Simulation summary

When Al2STe2 (I4_1md) is calculated with HSE06 hybrid DFT, the calculated band-gap energy is 2.35 eV.

We ran DFT (PBEsol) on FLaTe (P4/nmm) and found that its formation enthalpy is -2.73 eV atom⁻¹.

In experiments on GeSb4Te7 (amorphous), the optical gap is 0.5 eV (film, optical transmission). We ran rVV10 on hexagonal GeSb4Te7 (remark: doubtful: the gap is so narrow that the bands may be crossed or inverted) and found that its calculated band-gap energy is 0.14 eV.

When InLi2Ru (F-43m) is calculated with BEEF-vdW, the elastic stiffness constant C44 is 47.65 GPa and the Poisson's ratio (Hill) is 0.345.

We ran SevenNet-l3i5 (machine-learned potential) on Nb3Ni (Pm-3n) and found that its bulk modulus K is 185 GPa.

We ran DFT-LDA on MgTe3Zn2 (P-4m2) (remark: doubtful: it includes the strain energy of another functional's geometry) and found that its formation enthalpy is -0.52 eV atom⁻¹.

When LiScSn2O6 (R3) is calculated with r2SCAN meta-GGA (remark: doubtful), the directional harmonic mean hole mass ⟨1/m_h*⟩⁻¹ is 3.653 m₀.

When Cs2SICl3Br2 (Fmm2) is calculated with PET-MAD-S 1.6 (machine-learned potential), the speed of sound (shear waves, polycrystal) is 1.377 km/s and the Debye temperature from elastic wave velocities is 139.7 K.

We ran MS-PBEl on GaRuSr2 (R3m) (biaxial ε_∥ = +1.5%, (0001) plane) and found that its calculated band-gap energy is 0.00 eV.

When F6GaInMn (P312) (biaxial ε_∥ = +3%, (0001) plane) is calculated with PBEsol0, the largest local magnetic moment (spin contribution) is 4.479 μB, the E(ε) − E(0) is 8.845 meV atom⁻¹ and the average in-plane normal stress (+ tensile, − compressive) is 2.911 GPa.

When GaMg2 (P-62m) (constrained to the Mg2Si lattice) is calculated with HSE06 hybrid DFT (remark: doubtful), the electronic DOS in a window of about ±0.2 eV centered on the Fermi energy is 0.367 states/eV per atom.

When Lu2Sn (P6_3/mmc) is calculated with DFT-LDA, the electronic DOS in a window of about ±0.2 eV centered on the Fermi energy is 1.270 states/eV per atom.

We ran r2SCAN meta-GGA on AlGeLa (P-6m2) (remark: doubtful) and found that its orientationally averaged unscreened plasma frequency is 2.335 eV, its ħω_p,ab is 2.422 eV and its Drude plasma energy ħω_p along the c axis is 2.149 eV.

We ran PET-OMat-S (machine-learned potential) on CuSn (P2_1/m) (remark: without LO-TO splitting) and found that its highest phonon wavenumber at q = 0 (without LO–TO splitting) is 179 cm-1.

When Cu2InPd4Sn (Cmmm) is calculated with r2SCAN meta-GGA, the cell volume per atom is 15.3 Å³/atom.

We ran r2SCAN meta-GGA on GeTiV (P4/nmm) and found that its cell volume per atom is 15.0 Å³/atom.

We ran DFT-LDA on VMnGa (I4mm) (-1.5% uniaxial strain along [001]) and found that its electronic DOS in a window of about ±0.2 eV centered on the Fermi energy is 1.032 states/eV per atom, its avg. Fermi velocity v_F is 2.128 10⁵ m/s, its E(ε) − E(0) is 1.980 meV atom⁻¹ and its uniaxial stress (tension positive) is -3.262 GPa.

We ran DFT-LDA on RuCu3 (I4/mmm) and found that its formation enthalpy is 0.32 eV atom⁻¹.

We ran DFT (PBEsol) on AcHgO6I (P312) (+3% biaxial strain in the (10-10) plane, other dimensions held) and found that its E(ε) − E(0) is 18.36 meV atom⁻¹ and its average in-plane normal stress (+ tensile, − compressive) is 5.881 GPa.

We ran r2SCAN meta-GGA on PbS2Sn (R-3m) (biaxial ε_∥ = +0.5%, (0001) plane) and found that its out-of-plane strain normal to (0001) is -0.539 %.

We ran GFN1-xTB (tight binding) on CGeSi2 (P-4m2) (uniaxial [100] strain of -0.5%) and found that its cell volume per atom is 16.2 Å³/atom.

When Cu2Si2Sr (Fmmm) is calculated with DFT (PBEsol), the bulk modulus K is 94 GPa.

When BaMg (Pmma) is calculated with DFT (PBEsol), the cell volume per atom is 39.3 Å³/atom.

We ran MACE-MPA-0 (machine-learned potential) on GeMo7 (Pm-3) and found that its minimum optical phonon frequency ω_min at the Γ point (imaginary modes negative) is 90.65 cm-1.